- SrRh2Ge2 (space group I4/mmm), dilute Ga solute: r2SCAN meta-GGA (remark: it replaces Ge) enthalpy of dissolution per solute atom at saturation -0.13 eV, volume change ΔV 1.7 Å³ per solute atom
- tetragonal yttrium dicarbide (space group I4/mmm), dilute Si dopant: r2SCAN meta-GGA (remark: it replaces C) enthalpy of dissolution per solute atom at saturation 2.69 eV, volume change ΔV 9.5 Å³ per solute atom, strongest solute–vacancy binding energy among neighboring sites 2.08 eV
- B2 ruthenium aluminide, dilute Sn dopant: r2SCAN meta-GGA (remark: it replaces Al) enthalpy of dissolution per solute atom at saturation 0.20 eV, volume change ΔV 6.6 Å³ per solute atom, strongest solute–vacancy binding energy among neighboring sites 0.31 eV
- cubic Hf$_2$C (hafnium carbide) (space group Fd-3m), dilute oxygen atom occupying a carbon lattice site: r2SCAN meta-GGA enthalpy of dissolution per solute atom at saturation 0.78 eV, volume change ΔV -2.8 Å³ per solute atom
- orthorhombic Pd$_3$B (palladium boride) (space group Pnma), dilute Fe dopant: r2SCAN meta-GGA (remark: it replaces Pd) enthalpy of dissolution per solute atom at saturation 0.51 eV, volume change ΔV -2.2 Å³ per solute atom, solute magnetic moment 3.1 μB
- Sr3Ir4Ga4 (space group I-43m), dilute Cu solute: r2SCAN meta-GGA (remark: it replaces Ir) enthalpy of dissolution per solute atom at saturation -0.14 eV, volume change ΔV -0.4 Å³ per solute atom
- orthorhombic Co$_2$Ge (dicobalt germanide) (space group Pnma), dilute S dopant: r2SCAN meta-GGA (remark: it replaces Ge) enthalpy of dissolution per solute atom at saturation 1.04 eV, volume change ΔV -0.5 Å³ per solute atom
- tetragonal FeSi$_2$ (iron disilicide) (space group P4/mmm), dilute boron atom occupying a silicon lattice site: r2SCAN meta-GGA enthalpy of dissolution per solute atom at saturation 1.06 eV, volume change ΔV -6.6 Å³ per solute atom